{"formula": "glassy As2Se3", "case": "reaction As-As + HCl → As-Cl + H-As of one molecule with one As-As bond, at one 2.52 Å bond picked as typical, with the attacked As bonded to 2 Se and 1 As, and the leaving As to 2 Se and 1 As at angles of 93° and 106° to the bond, before the molecule comes", "xc": "r²SCAN+rVV10", "remark": "a learned potential made the glass", "Bader charge of the attacked As [e]": 0.33, "Bader charge of the leaving As [e]": 0.30}